Calculated properties

rhombohedral Na6TiI8 (R-3m) / r²SCAN+U+rVV10 / theoretical band gap: 2.28 eV
K$_2$TlInI$_4$ (P2/m) / r²SCAN+rVV10 / average QTAIM atomic volume of K: 22.8 Å³ / average QTAIM atomic volume of Tl: 34.1 Å³ / average QTAIM atomic volume of In: 33.2 Å³ / average QTAIM atomic volume of I: 56.8 Å³
orthorhombic La4AgSiN (Cmcm) / r²SCAN / N(E$_F$): 0.15 per eV per atom
In2Sn2Se5 (C2/m) / r²SCAN+rVV10 / m* of holes at 11° from the a-axis: 0.32 mₑ / hole effective mass along [010]: 1.2 mₑ / hole mass 11° off the ab-plane normal: 4.6 mₑ
Li$_3$Tl$_3$CdBr$_8$ (R-3m) / r²SCAN+rVV10 / DOS-weighted average of E − E$_{VBM}$ over occupied Br 4p states: -1.97 eV
NiIr2F8 (C2/m) / HSE / theoretical band gap: 1.59 eV
La$_2$Ag$_2$Sn (P4/mbm) / r²SCAN / heat of formation: -0.49 eV per atom
LaMgRu (P-62m) / r²SCAN / occupation n_5d per La atom: 2.4 / occupied La 5d band centre relative to E$_F$: -1.91 eV / occupation n_4f per La atom: 0.2 / occupied La 4f band centre relative to E$_F$: -1.13 eV / occupation n_4d per Ru atom: 7.8 / occupied Ru 4d band centre relative to E$_F$: -1.35 eV